aqueous cleavage of the Si-Ge bond of Si(OH)2-Ge on an edge of a ten-atom cage cut from silicon and capped with H, as on a (100) face, with Si elsewhere (a cluster model of SiGe) by F⁻, 3 extra explicit H2O, [etchant] = 1 M, associative pathway by PBE0-D3(BJ)/SMD//B3LYP-D4 (remark: this method missed its lab check) → Gibbs energy of the product complex relative to the separated reactants (25 °C) -31.8 kJ/mol
the aqueous cleavage of the Si-O bond of Si(OSiH3)(OH)2-OH (a cluster model of SiO2) by HF with H3PO4, 3 further explicit waters, etchant at 1 mol/L, its parts already together, associative path by ωB97M-V/SMD//B3LYP-D4 (remark: this method missed its lab check) → Gibbs energy of the product complex relative to the separated reactants (25 °C) 6.4 kJ/mol
OH⁻-induced Si–Si cleavage of SiH(SiH3)2-SiH3 in water (cluster model for Si), cluster-continuum, 1 added explicit waters, etchant at 1 M, addition–elimination via an adduct by r²SCAN-D4/SMD//B3LYP-D4 (remark: this method missed its lab check; with so few waters the separated reactants lie too high, so the etchant seems too reactive) → Gibbs energy of the product complex relative to the separated reactants (25 °C) -64.9 kJ/mol
the aqueous cleavage of the Sn-N bond of Sn(OH)3-NHSn(OH)3 (a cluster model of the oxidised surface of a nitride of Sn) by HF2⁻, 3 further explicit waters, etchant at 1 mol/L, a path on which the metal first binds the new group by LC-ωPBE-D3(BJ)/SMD//B3LYP-D4 (remark: this method missed its lab check; includes the metal's uptake of water; the metal may hold too few waters; forms with a further bridge, which can be much lower, were left out) → Gibbs energy of the product complex relative to the separated reactants (25 °C) -169.5 kJ/mol
Zr–O bond cleavage by F⁻ in the zirconium silicate cluster model Zr(OSiH3)2(OH)-OSiH3 in aqueous solution, 1 M etchant, 3 more waters treated explicitly, bond from the metal to the incoming group forms first by ωB97M-V/SMD//B3LYP-D4 (remark: this method missed its lab check; includes the metal's uptake of water; the metal may hold too few waters; forms with a further bridge, which can be much lower, were left out) → Gibbs energy of the product complex relative to the separated reactants (25 °C) -29.5 kJ/mol
the aqueous cleavage of the Si-N bond of Si(OSiH3)(NH2)2-NHSiH3 (a cluster model of silicon oxynitride) by OH⁻ with N(CH3)4⁺, 3 further explicit waters, etchant at 1 mol/L, its parts already together, associative path by ωB97M-V/C-PCM//B3LYP-D4 (remark: this method missed its lab check) → Gibbs energy of the product complex relative to the separated reactants (25 °C) -21.4 kJ/mol
the aqueous cleavage of the Si-Si bond of SiHF2-SiH3 (a cluster model of silicon) by NH2O⁻, 3 further explicit waters, etchant at 1 mol/L, associative path by LC-ωPBE-D3(BJ)/SMD//B3LYP-D4 (remark: this method missed its lab check) → Gibbs energy of the product complex relative to the separated reactants (25 °C) -157.0 kJ/mol
the aqueous cleavage of the Si-N bond of Si(NH2)2(OH)-NHSiH3 (a cluster model of silicon nitride) by HF, no further explicit waters, etchant at 1 mol/L, associative path by ωB97M-V/SMD//B3LYP-D4 (remark: this method missed its lab check) → Gibbs energy of the product complex relative to the separated reactants (25 °C) -64.2 kJ/mol
the aqueous cleavage of the Ti-O bond of TiF3-OSi(OH)3 (a cluster model of a silicate of Ti) by H3PO4, 3 further explicit waters, etchant at 1 mol/L, a path on which the metal first binds the new group by ωB97M-V/SMD//B3LYP-D4 (remark: this method missed its lab check; includes the metal's uptake of water; the metal may hold too few waters; forms with a further bridge, which can be much lower, were left out) → Gibbs energy of the product complex relative to the separated reactants (25 °C) -43.7 kJ/mol
Si–N bond cleavage in Si(CH3)(OH)2-NHSiH3 (a cluster model of SiCN) by aqueous F⁻ in the presence of NH4⁺, associative mechanism, 3 additional explicit waters, preformed etchant complex at 1 mol/L by ωB97M-V/SMD//B3LYP-D4 (remark: this method missed its lab check) → Gibbs energy of the product complex relative to the separated reactants (25 °C) -6.3 kJ/mol
aqueous cleavage of the Si-B bond of SiH2(OH)-BH3⁻ (a cluster model of boron-doped silicon) by F⁻ with NH4⁺, 3 extra explicit H2O, [preassociated etchant] = 1 M, direct route, no adduct by ωB97M-V/SMD//B3LYP-D4 (remark: this method missed its lab check) → Gibbs energy of the product complex relative to the separated reactants (25 °C) -65.5 kJ/mol
Hf–O bond cleavage of the Hf(OH)3–OZr(OH)3 cluster (a doped/mixed HfO2 model) by HF2⁻ in water, 1 M etchant, 3 more waters treated explicitly, bond from the metal to the incoming group forms first by r²SCAN-D4/SMD//B3LYP-D4 (remark: this method missed its lab check; includes the metal's uptake of water; the metal may hold too few waters; forms with a further bridge, which can be much lower, were left out) → Gibbs energy of the product complex relative to the separated reactants (25 °C) -149.6 kJ/mol
the aqueous cleavage of the Al-N bond of AlCl2(H2O)-NHAl(OH)2(H2O) (a cluster model of AlN) by HF2⁻, 3 further explicit waters, etchant at 1 mol/L, a path on which the metal first binds the new group by PBE0-D3(BJ)/SMD//B3LYP-D4 (remark: this method missed its lab check; includes the metal's uptake of water; the metal may hold too few waters; forms with a further bridge, which can be much lower, were left out) → Gibbs energy of the product complex relative to the separated reactants (25 °C) -94.5 kJ/mol
H3O⁺-promoted hydrolysis of the Si–H bond of Si(OH)3-H in aqueous acid, 3 extra explicit H2O, [etchant] = 1 M, associative pathway by LC-ωPBE-D3(BJ)/SMD//B3LYP-D4 (remark: this method missed its lab check; a structure keeps a stray imaginary mode; probably too high, as the hydronium must stay beside the bond) → Gibbs energy of the product complex relative to the separated reactants (25 °C) -35.0 kJ/mol
Si-O bond cleavage of the [Si(OH)3-OAl(OH)3]⁻ cluster (model of Al silicate) by OH⁻ (aq), 3 extra explicit H2O, [etchant] = 1 M, associative pathway by PBE0-D3(BJ)/SMD//B3LYP-D4 (remark: this method missed its lab check; continuum solvation is poor at so high a charge; includes the metal's uptake of water; the metal may hold too few waters; forms with a further bridge, which can be much lower, were left out) → Gibbs energy of the product complex relative to the separated reactants (25 °C) 9.0 kJ/mol
Si-N cleavage reaction in silicon nitride wet etching by aqueous H2PO4⁻ (model cluster Si(NHSiH3)F2-NHSiH3), 3 extra explicit H2O, [etchant] = 1 M, associative pathway by ωB97M-V/SMD//B3LYP-D4 (remark: this method missed its lab check) → Gibbs energy of the product complex relative to the separated reactants (25 °C) -37.2 kJ/mol
the aqueous cleavage of the Si-Si bond of SiH(SiH3)2-SiH3 (a cluster model of silicon) by F⁻, 4 further explicit waters, etchant at 1 mol/L, associative path by ωB97M-V/SMD//B3LYP-D4 (remark: this method missed its lab check) → Gibbs energy of the product complex relative to the separated reactants (25 °C) -23.2 kJ/mol
the aqueous cleavage of the Si-O bond of Si(OH)3-OAl(OH)2(H2O) (a cluster model of a silicate of Al) by water (helped by H3PO4), 3 further explicit waters, etchant at 1 mol/L, associative path by LC-ωPBE-D3(BJ)/SMD//B3LYP-D4 (remark: this method missed its lab check; includes the metal's uptake of water; the metal may hold too few waters; forms with a further bridge, which can be much lower, were left out) → Gibbs energy of the product complex relative to the separated reactants (25 °C) -10.5 kJ/mol
neutral Si–N hydrolysis of Si(OH)3-NHSiH3 (Si3N4 cluster model) in water, +4 explicit H2O, pure H2O, associative by PBE0-D3(BJ)/SMD//B3LYP-D4 (remark: this method missed its lab check) → Gibbs energy of the product complex relative to the separated reactants (25 °C) -20.9 kJ/mol
oxidation of the In–P bond in the InP cluster model In(OH)2(H2O)-PH2 by H2O2 in aqueous solution, microsolvated by 4 additional H2O, c(etchant) = 1 mol/L, oxidation in multiple steps by LC-ωPBE-D3(BJ)/SMD//B3LYP-D4 (remark: this method missed its lab check; includes the metal's uptake of water; the metal may hold too few waters) → Gibbs energy of the product complex relative to the separated reactants (25 °C) -410.5 kJ/mol
the aqueous cleavage of the Si-N bond of Si(OSi(OH)3)(OH)2-NHSiH3 (a cluster model of nitride with silica on it) by F⁻ with NH4⁺, 3 further explicit waters, etchant at 1 mol/L, its parts already together, associative path by r²SCAN-D4/SMD//B3LYP-D4 (remark: this method missed its lab check) → Gibbs energy of the product complex relative to the separated reactants (25 °C) -26.8 kJ/mol
Si-O bond cleavage in Si(OH)2F-OH by H2F3⁻ in aqueous solution, 3 extra explicit H2O, [etchant] = 1 M, associative pathway by ωB97M-V/C-PCM//B3LYP-D4 (remark: this method missed its lab check) → Gibbs energy of the product complex relative to the separated reactants (25 °C) -18.6 kJ/mol
breaking of the Al-O bond in a cluster model of Al2O3, Al(OH)F(H2O)-OAl(OH)2(H2O), by aqueous H2O2 along a pathway that preserves the latter's O-O bond, 1 M etchant, 3 more waters treated explicitly, bond from the metal to the incoming group forms first by LC-ωPBE-D3(BJ)/SMD//B3LYP-D4 (remark: this method missed its lab check; includes the metal's uptake of water; the metal may hold too few waters; forms with a further bridge, which can be much lower, were left out) → Gibbs energy of the product complex relative to the separated reactants (25 °C) 4.2 kJ/mol
reaction of Si(NH2)2(OH)-N(SiH3)2 (Si3N4 cluster model) with two HF in water to break the Si–N bond, associative mechanism, 3 additional explicit waters, preformed etchant complex at 1 mol/L by ωB97M-V/SMD//B3LYP-D4 (remark: this method missed its lab check) → Gibbs energy of the product complex relative to the separated reactants (25 °C) -135.7 kJ/mol